Simulation summary

gas-phase formation of Nb(CH3)3F2 and Al(CH3)2F from Nb(CH3)2F3 and Al(CH3)3 via ligand exchange by ωB97X-D3(BJ) -> Nb–C internuclear separation for the new bond in the first-listed product 2.13 Å, Mayer's bond order for the new niobium-carbon bond in the first-listed product 1.11, Hirshfeld stockholder charge on the first product's niobium atom 0.90 e, length of the newly formed Al–F bond in the second product 1.67 Å, Al-F Mayer BO (bond formed, product 2) 1.06, Hirshfeld atomic charge of Al in the second reaction product 0.65 e